compound	space group	functional	volume [Å³ per atom]
YNp2	Cmmm	r2SCAN	28.0